Computed values

Q: What does rev-vdW-DF2 give for the band of the Si-O stretch of OH bonded to Si (mixed with the bend of OH bonded to Si; motion of the slab's own bonds; 8 modes per cell) at the reacting site before the step O-H* + MoCl5 → O-MoCl4* + HCl on hydroxylated α-cristobalite SiO2(101) (single silanols, 4.9 OH/nm²) (1.6 nm² cell) (remark: such values missed their lab check in r2SCAN+rVV10)?
A: The intensity-weighted mean harmonic frequency is 898 1/cm.